First-principles data

crystal; space group; case; theory; number of unpaired spins in charge state +1; number of unpaired spins in charge state 0; number of unpaired spins in charge state -1
BaSr₄Au₂O₈; I4/mmm; hydrogen in an interstitial position; r²SCAN with HSE06 band edges; 0.00; 1; 0.00